First-principles data

Compound  Case  Theory  Remark  Band composition (share of the assigned motion) [%]
(101)-oriented alpha-cristobalite SiO2 with 4.9 Q3 Si-OH surface sites per nm²  band of the bend of CH bonded to two C and O (mixed with the umbrella of CH3 bonded to C; 3 modes per cell) at the reacting site after the step O-SiMe3* + [AlMe2(OiPr)]2 → O-Al2Me3(OiPr)2* + SiMe4 (earlier: SiMe3(NMe2) binds at O-H and loses NMe2 as HNMe2), slab model with a cell area of 1.6 nm²  r²SCAN+rVV10  the product may have lower forms  68